Simulation summary

Q: What does PBEsol on r²SCAN geometries give for the model's only Mo atom bonded to nine Mo and one Hf in the electrode in a stack of monoclinic HfO2(010) between Mo(110) electrodes (remark: atoms' shifts narrowly missed their lab check; one small model of the interface)?
A: The initial-state ΔE$_{B}$(Mo 3d) relative to the mean E$_{B}$ inside the electrode is -0.10 eV.

Task: estimate the PBEsol on r²SCAN geometries result for the model's only Mo atom bonded to nine Mo, one O and one Si in the electrode in a stack of Mo(110)/a-SiO$_{2}$/Mo(110) MIM structure with 1.8 added oxygen atoms per nm² (remark: atoms' shifts narrowly missed their lab check; one small model of the interface; the stack has a lower, rebuilt form).
Answer: initial-state ΔE$_{B}$(Mo 3d) relative to the mean E$_{B}$ inside the electrode 0.02 eV